crystal	symmetry	method	cell volume per atom [Å³ per atom]
ordered MgZr₀.₅Ti₀.₅O₃	Fm3̄m	SevenNet-l3i5 (machine-learned potential)	12.7